Calculated properties

| crystal | system | functional | remark | result |
|---|---|---|---|---|
| HfO2 (polar orthorhombic Pca2₁) doped with In on 6.25% of the cation sublattice and charge-balanced by vacancies on 1.56% of O sites | (001) film at +2% biaxial strain, one quasi-random Hf30In2O63 cell, uniform polarization reversal with the polar and spacer layers swapping roles | r²SCAN | the same calculation in r2SCAN+rVV10 missed its lab check; real films switch at far lower fields | intrinsic coercive field from the path's steepest slope (forward) 29.9 MV/cm; intrinsic coercive field from the path's steepest slope (backward) 38.1 MV/cm |
| SiO2 on Si0.75Ge0.25(001) biaxially strained to the Si lattice constant | Si atom (bonded to 3 O at 1.63 to 1.65 Å and 1 Si at 2.52 Å; 1.3 Å from the defect's centre; 4.7 Å into the amorphous SiO2 from the interface) at an O vacancy (charge 0; 5.6 Å into the amorphous SiO2 from the interface) in a stack | HSE06 ΔSCF | atoms' shifts narrowly missed their lab check; one small model of the interface; the alloy is an ordered stand-in; the frozen core made Si's shifts 12% too large in test molecules | core-level Si 2p binding-energy shift (relative to the same atom without the defect) -0.59 eV |
| silanol-terminated SiO2 (α-cristobalite, (101) face) with 4.9 single ≡Si–OH sites per nm² | N atom (in C4H12NOSi; bonded to H, C and Si; accepting an H bond from O, donating an H bond to O) of the adsorbed product of the step O-SiH2(NHtBu)* + OH → O-SiH(NHtBu)(OH)* + H (earlier: SiH2(NHtBu)2 binds at O-H and loses NHtBu as tBuNH2), coverage 0.61 per nm² | r²SCAN on r²SCAN+rVV10 geometries | the product may have lower forms | Bader charge of N (ground state) -1.56 e; Bader charge of N (with the core hole, counting its charge) -1.38 e; adsorbate's gain of Bader electrons with the core hole (which overstates the charge transfer) 0.15 |
| Ga vacancy near the interface of SiO2 on the polar faces of Al0.25Ga0.75N | 3.9 Å into the Al0.25Ga0.75N from interface 2, the N face, (000-1), of Al0.25Ga0.75N against SiO2, at a site bonded to 4 N | HSE06 | one site in one model; this method missed its lab check | isotropic N-14 hyperfine coupling of the atom with the most spin (charge state -2) 36.8 MHz |
| clean AlN(000-1)-2×2 with Al adatoms | reaction NH2N(CH3)2(g) → NH2* + N(CH3)2* (dissociative adsorption; NH2 goes to the N rest atom and N(CH3)2 to the Al adatom) at an adatom and the nearest rest atom (bare Al and bare N), 1.00 nm² cell | RPBE//r²SCAN+rVV10 | r2SCAN+rVV10 missed its lab check on barriers; a state may be no true minimum | reverse barrier 1.62 eV |
| a-In–Ga–Zn–O with cation ratio In:Ga:Zn = 1:4:1 | Zn atom (bonded to 4 O; 3.31 Å from the defect) at interstitial H (charge -1; as H on metal; nearest metals Ga at 1.6 Å, Zn at 2.7 Å, Ga at 3.1 Å, Ga at 3.2 Å and Zn at 3.3 Å) | LAK on r²SCAN geometries | such values missed their lab check; a learned potential made the glass; usually not the lowest form at this charge | quadrupole coupling C_Q of ⁶⁷Zn 13.1 MHz |
| amorphous In2O3 | In atom (bonded to 6 O; 2.83 Å from the defect) at interstitial H (charge -1; as a hydroxyl; nearest metals In at 2.6 Å, In at 2.7 Å, In at 2.8 Å, In at 2.8 Å and In at 2.9 Å) | LAK on r²SCAN geometries | such values missed their lab check, which had only other elements; a learned potential made the glass; metals trap two of the electrons, and in HSE06 such forms are almost never as stable as charge +1; includes a lasting rearrangement of the glass | quadrupole coupling C_Q of ¹¹⁵In -278 MHz |
| B1 magnesia | substitutional F impurity at the O site complexed with a substitutional Sc impurity at the Mg site, charge 0, spin 1, about Cs symmetry, nucleus: Sc with 5 O at 2.19 to 2.26 Å and 1 F at 2.34 Å, part of the defect and with the most spin | PBEsol on HSE06 geometries | the ground state is unsure; not a gapped ground state in this method | net spin on the atom (in its Voronoi cell) 0.794 electrons |